Simulation summary

Crystal; Case; Functional; Remark; Result
Si vacancy near the interface of pseudomorphic Si0.5Ge0.5 on Si(001); 2.0 Å from interface 1 into the Si, bonded to 4 Si atoms; HSE06 hybrid DFT; "one site in one model; a nearby site is lower; a lower state of another sort isn't counted; this method missed its lab check"; "thermodynamic charge-state transition energy (0/-2) from the valence band top of Si0.5Ge0.5 0.21 eV; (0/-2) charge transition level below the CBM of Si0.5Ge0.5 0.53 eV; E_t − E_v (0/-2), Si 0.72 eV; energy from the 0/-2 defect level up to the conduction band minimum of silicon 0.41 eV"
a-InGaZnO4; "O atom (bonded to 2 In, 1 Ga and 1 Zn; 2.97 Å from the defect) at an O vacancy holding two H (charge 0; as one H on metal and a hydroxyl; the missing O was bonded to 3 In; nearest metals In at 2.0 Å, In at 2.1 Å, In at 2.3 Å, Zn at 3.0 Å and Zn at 3.2 Å)"; HSE06 on r2SCAN geometries; "such values missed their lab check; a learned potential made the glass; it may ionize in a larger cell; includes a lasting rearrangement of the glass"; ¹⁷O NMR quadrupolar coupling parameter C_Q -1.88 MHz
amorphous indium gallium zinc oxide with an atomic ratio of In:Ga:Zn = 1:1:2; O atom (neighbours Ga at 1.84 Å (which has 4 O), Ga at 1.89 Å (5 O), Zn at 1.92 Å (5 O)), sample 2, generated by quenching, no defect introduced, smeared by 1 eV, energy axis anchored to the peak position measured for ZnO; LAK with a full core hole on r2SCAN geometries; "such values missed their lab check; a learned potential made the glass"; "E_onset (O K-edge, σ = 0.25 Mb) 532.65 eV; center of gravity of the O K-edge absorption from 528 to 548 eV 538.94 eV; E_peak (O K-edge XAS, peak 1 of 3) 534.7 eV; absorption peak position E_peak at the O K edge (peak 2 of 3) 538.7 eV; position of the 3rd of 3 oxygen K-edge X-ray absorption peaks 544.0 eV"
dissociative attachment of a free electron to an isolated RhCl molecule to form Rh⁻ and Cl; -; B2GP-PLYP-D3(BJ)//ωB97X-D3(BJ); "not checked against measurements; an atom's spin-orbit lowering may be too small"; thermochemical reaction threshold ΔE(0 K) 2.50 eV
rutile-type IrO2; geometry optimized at the r²SCAN level; HSE06 + Boltzmann transport with a constant relaxation time; the same calculation in r2SCAN missed its lab check on Hall coefficients for a constant mean free path; "ordinary R_H (B ∥ a, B → 0, 295 K) 2.46 ×10⁻¹⁰ m³/C; ordinary part of the weak-field Hall coefficient at 295 K for H//c (R_H < 0 if electron-like) -0.801 ×10⁻¹⁰ m³/C; ordinary Hall coefficient R_0 in the weak-field limit at 295 K, averaged over directions (negative for electron-like carriers) 1.37 ×10⁻¹⁰ m³/C"
amorphous gallium zinc oxide with an atomic Ga:Zn ratio of 1:5; "Ga atom (neighbours O at 1.83, 1.86, 1.86 and 1.89 Å; nearest metal Zn at 2.91 Å; 5.05 Å from the defect) at an O vacancy (charge +1; the missing O was bonded to 4 Zn; nearest metals Zn at 1.8 Å, Zn at 2.3 Å, Zn at 2.5 Å, Zn at 2.7 Å and Zn at 3.1 Å)"; r2SCAN meta-GGA; "a learned potential made the glass; it may ionize in a larger cell; this form is never the stable one in HSE06"; "s-orbital spin population in the atom's PAW sphere 0.005 electrons; p component of the local spin magnetization in the PAW sphere 0.004 electrons; d component of the site-projected spin magnetisation (PAW sphere) 0.001 electrons"
surface Pd vacancy on Pd/Si-terminated Pd2Si(11-21) (Fe2P structure); lowest-energy surface reconstruction found within the (1×1) cell; r2SCAN meta-GGA; "not checked against measurements; the vibrations may not be converged with the k-points; the crystal distorts easily, so it may depend on the cell; may be far off, as the crystal is nearly unstable; the path runs obliquely to this direction"; harmonic TST attempt frequency for the hop across [11-2] 2.5 THz
gaseous GaMe2(OH)⁻; doublet, anion of: hydroxodimethylgallium; ωB97X-D3(BJ); the ion is at best metastable; "Hirshfeld spin pop. per CH3 ligand (max) 0.12; Hirshfeld spin population on the hydroxo ligand 0.07"
gas-phase DEA pathway of C3H6 with C2H3⁻ as the ionic fragment and CH3 as the neutral fragment; parent molecule: propene; CCSD(T)//ωB97X-D3(BJ); not checked against measurements; thermochemical reaction threshold ΔE(0 K) 3.60 eV
bare TiN(100) slab; reaction Ru(EtCp)2 → Ru(EtCp)* + EtCp* (Ru(EtCp)2 = bis(ethylcyclopentadienyl)ruthenium), 1.16 nm² surface unit cell; rev-vdW-DF2//r2SCAN+rVV10; "r2SCAN+rVV10 missed its lab check on barriers; a structure isn't fully relaxed"; ΔE_TS (vs. separated reactants) 1.28 eV
AlCl2 + HCl abstraction channel of the gas-phase H + AlCl3 reaction; -; ωB97M-V//ωB97X-D3(BJ); this method missed its lab check on activation energies; enthalpy of the doublet transition state relative to the separated reactants at 298 K 65.4 kJ mol⁻¹
amorphous indium zinc oxide with an atomic In:Zn ratio of 1:1; "O atom (bonded to 2 In and 2 Zn; to 3 In and 1 Zn without the defect; 3.79 Å from the defect) at interstitial H (charge +1; as a hydroxyl; nearest metals Zn at 2.2 Å, Zn at 2.4 Å, Zn at 2.5 Å, In at 2.6 Å and In at 2.7 Å)"; r2SCAN meta-GGA; "such values missed their lab check; a learned potential made the glass; includes a lasting rearrangement of the glass; the sign means little, as η is near 1"; "¹⁷O NMR quadrupolar coupling parameter C_Q -1.82 MHz; EFG tensor asymmetry 0.96"
gaseous GeH3I; name: iodogermane; ωB97M-V//ωB97X-D3(BJ); -; "Ge 4p AO contribution to the excess-electron MO (optimized anion) 40 %; I 5p AO contribution to the excess-electron MO (optimized anion) 32 %; Ge 4s AO contribution to the excess-electron MO (optimized anion) 15 %; H 1s AO contribution to the excess-electron MO (optimized anion) 10 %; RMS radius of the excess-electron orbital in the relaxed anion 2.4 Å"
InF3(01-12) slab; reaction In(C2H5)2* + F* → In vacancy + InF(C2H5)2(g) at a top In atom (originally bonded to 6 F), surface unit cell of 1.17 nm²; RPBE//r2SCAN+rVV10; "not checked against measurements; a state may be metastable"; etch product desorption energy 1.31 eV
charge-compensated Sr-doped tetragonal Hf0.25Zr0.75O2 (P42/nmc) with Sr on 3.12% of cation sites and vacancies on 1.56% of O sites; relaxed lattice parameters and positions (zero stress), one Zr24Hf7SrO63 SQS, no configurational averaging; r2SCAN+rVV10; the tetragonal cell is distorted, and is tetragonal only on average; volume per cation 33.67 Å³
(2×2)-O_hcp/Ru(0001) at θ_O = 0.25; "C atom (bonded to H, C and N; C-C 1.36 Å, C-N 1.38 Å) of intact adsorbed imidazole, adsorbed at a surface density of 0.99 × 10¹⁴ per cm²"; RPBE ΔSCF on r2SCAN+rVV10 geometries; its lab check passed, but had no case like this; C 1s core-level binding energy relative to E_F (calibrated against one experimental peak) 285.23 eV